Computed values

We ran PBE0-D3(BJ) on the gas-phase reaction SbHCl2 → SbCl2 + H and found that its r(Sb-H), leaving ligand, reactant geometry is 1.717 Å, its total Wiberg-Mayer bond order to the dissociating ligand is 0.94, its relaxed force constant of the bond that breaks is 220 N/m, its q_Bader(leaving ligand) in the reactant is -0.32 e and its electronic dissociation energy to unrelaxed fragments is 262 kJ/mol. When the gas-phase reaction SbH2 → SbH + H is calculated with PBE0-D3(BJ), the r(Sb-H), leaving ligand, reactant geometry is 1.712 Å, the total Wiberg-Mayer bond order to the dissociating ligand is 0.99, the relaxed force constant of the bond that breaks is 225 N/m, the q_Bader(leaving ligand) in the reactant is -0.33 e and the electronic dissociation energy to unrelaxed fragments is 268 kJ/mol.